First-principles data

| crystal | space group | system | theory | net magnetic moment μ [μB/atom] |
|---|---|---|---|---|
| FeCo4Ni | P3m1, no. 156 | (0001) plane strained biaxially by +1%, remaining dimensions unchanged | r2SCAN | 1.72 |